Simulation summary

gas-phase dissociation Ru(C6H6)(chd) → Ru(C6H6) + chd, chd: 1,3-cyclohexadiene
functional: PBE0-D3(BJ)//ωB97X-D3(BJ)
remark: not checked against measurements
bond dissociation energy (BDE) at 0 K: 3.51 eV

gas-phase dissociation Ru(EtCp)Me(CO) → Ru(EtCp)Me + CO
functional: r²SCAN-D4//ωB97X-D3(BJ)
remark: not checked against measurements
bond dissociation energy (BDE) at 0 K: 2.30 eV

gas-phase dissociation CNMe → CH2NC + H, parent molecule: methyl isocyanide
functional: PBE0-D3(BJ)//ωB97X-D3(BJ)
remark: not checked against measurements
bond dissociation energy (BDE) at 0 K: 3.85 eV

the gas-phase dissociation MgF(NH2) → Mg(NH2) + F
functional: PBE0-D3(BJ)//ωB97X-D3(BJ)
remark: not checked against measurements
bond dissociation energy (BDE) at 0 K: 5.83 eV

Mn–Cl bond in gas-phase MnCl
functional: r²SCAN-D4//ωB97X-D3(BJ)
remark: not checked against measurements
bond dissociation energy (BDE) at 0 K: 4.09 eV

gas-phase dissociation InMePh → InMe + Ph
functional: ωB97M-V//ωB97X-D3(BJ)
remark: not checked against measurements
bond dissociation energy (BDE) at 0 K: 1.55 eV

the gas-phase dissociation Ru(CO)(N2) → Ru(CO) + N2
functional: r²SCAN-D4//ωB97X-D3(BJ)
remark: not checked against measurements
bond dissociation energy (BDE) at 0 K: 1.09 eV

the gas-phase dissociation Ta(iPr)Cl4 → TaCl4 + iPr
functional: B2GP-PLYP-D3(BJ)//ωB97X-D3(BJ)
remark: not checked against measurements
bond dissociation energy (BDE) at 0 K: 2.22 eV